Calculated properties

1. PtLaGe (I41md): DFT-PBE volume per atom 23 Å3/atom